DFT results

formula, system, method, remark, result
polar Pca2₁ phase of HfO2 with 3.12 cat.% Be and compensating vacancies on 1.56% of O sites, "(001) film at 0% biaxial strain, one quasi-random Hf31BeO63 cell, uniform polarization reversal through the tetragonal structure", HSE06 on r²SCAN+rVV10 geometries, not checked against measurements; the tetragonal structure is distorted, switching barrier 48.8 meV per formula unit
bare TiN(100), "surface Ti atom (bonded to 5 N, and to N of the adsorbate; 0.2 Å above the adsorbate-free surface's top heavy atom) beside the adsorbed product of the step Zr(NEtMe)4 → Zr(NEtMe)3* + NEtMe*, coverage 0.86 per nm²", r²SCAN on r²SCAN+rVV10 geometries, the product may have lower forms, "Bader charge of Ti (ground state) 1.96 e; Bader charge of Ti (with the core hole, counting its charge) 1.59 e"
amorphous oxide of In and Zn in the atomic ratio 1:3, "Zn atom (bonded to 4 O and 1 H; to 5 O without the defect; 1.80 Å from the defect) at an O vacancy holding one H (charge -1; as H on metal; the missing O was bonded to 1 In and 3 Zn; nearest metals Zn at 1.9 Å, Zn at 2.1 Å, Zn at 2.1 Å, In at 2.2 Å and Zn at 3.1 Å)", r2SCAN, "such values missed their lab check; a learned potential made the glass; it may ionize in a larger cell; metals trap two of the electrons, and in HSE06 such forms are almost never as stable as charge +1", quadrupole coupling C_Q of ⁶⁷Zn -12.1 MHz; field-gradient asymmetry η 0.81
β-ZrF4(100) slab with one ZrF4 unit added, "ligand transfer F* + AlCl(CH3)2 → Cl* + AlF(CH3)2, which hands Cl to the added Zr atom (originally bonded to 6 F; already with 2 Cl in place of as many F), 1.54 nm² cell", transition-state theory on RPBE//r²SCAN+rVV10, r2SCAN+rVV10 missed its lab check on barriers; a higher saddle may lie on the way; a lower path may exist; the barrier may be largely the molecule's release from another site, "log10 of the rate of crossing the barrier in s⁻¹ (from the gas at 1 Torr, per free site, 250 °C) -5.6; log10 of the rate of crossing the barrier in s⁻¹ (from the gas at 1 Torr, per free site, 350 °C) -4.8; log10 of the rate constant of crossing the barrier in s⁻¹ (from the adsorbed state, 150 °C) 2.3; log10 of the rate constant of crossing the barrier in s⁻¹ (from the adsorbed state, 250 °C) 4.3; log10 of the rate constant of crossing the barrier in s⁻¹ (from the adsorbed state, 350 °C) 5.6"
gas-phase conversion of WCl2I3 to WClI4 via protonolysis by HI with release of HCl, -, ωB97M-V//ωB97X-D3(BJ), this method missed its lab check on activation energies; strong spin-orbit coupling is left out, "activation enthalpy at 298 K (from separated reactants, doublet path) 32.9 kJ/mol"
amorphous In-Ga-Zn oxide (In:Ga:Zn = 10:1:1), hydroxyl's H at interstitial H (charge +1), LAK on r²SCAN geometries, "such values missed their lab check, which had only other elements; a learned potential made the glass; some sites aren't minima in HSE06; some sites include a lasting rearrangement of the glass", size of the quadrupole coupling C_Q of ²H (mean over the 13 sites where its O is bonded to 3 In) 0.232 MHz
gaseous Mg(EtCp)(OH)⁻, "doublet, anion of: (ethylcyclopentadienyl)(hydroxo)magnesium", ωB97X-D3(BJ), the ion is at best metastable, shortest Mg-C distance (center to ligand) 2.422 Å; longest Mg-C distance (center to ligand) 2.458 Å; Mg-O distance 1.886 Å; EtCp-Mg-O angle 126 degrees
the aqueous cleavage of the Si-N bond of SiF3-N(SiH3)2 (a cluster model of silicon nitride) by F⁻, "1 further explicit water, etchant at 1 mol/L, associative path", r²SCAN-D4/SMD//B3LYP-D4, "this method missed its lab check; with so few waters the separated reactants lie too high, so the etchant seems too reactive", "Gibbs energy of the fourth transition state relative to the separated reactants (Si-N breaks, 25 °C) -69.7 kJ/mol; Gibbs energy of the product complex relative to the separated reactants (25 °C) -97.2 kJ/mol"